Simulation summary

Formula  Case  Functional  Quadrupole coupling eQVzz/h of ⁷³Ge [MHz]  Net spin on the atom (in its Voronoi cell) [electrons]
rutile GeO<sub>2</sub>  Tc incorporated on the Ge sublattice (Tc<sub>Ge</sub>), charge 0, spin 3/2, about D2h symmetry, nucleus: Ge with 6 O at 1.86 to 1.92 Å, 2.92 Å from the atom with the most spin, mean of 2 alike  r2SCAN on HSE06 geometries  -19.6  0.011